Calculated properties

LAK on r2SCAN geometries run on InGaZnO4 in the amorphous phase, O atom (bonded to 1 In, 1 Ga and 1 Zn; 1.70 Å from the defect) at interstitial H (charge +1; as a hydroxyl; nearest metals Ga at 2.5 Å, Zn at 2.5 Å, Zn at 2.7 Å, Ga at 2.7 Å and Ga at 2.8 Å) (remark: such values missed their lab check; a learned potential made the glass; includes a lasting rearrangement of the glass) finished: nuclear quadrupole coupling constant C_Q of ¹⁷O = 2.58 MHz
r2SCAN run on amorphous 10:1:1 indium-gallium-zinc oxide, O atom (bonded to 3 In at 2.03 to 2.18 Å), defect-free, melt-quenched sample 3 (remark: such values missed their lab check; a learned potential made the glass) finished: nuclear quadrupole coupling constant C_Q of ¹⁷O = 4.11 MHz, EFG tensor asymmetry = 0.52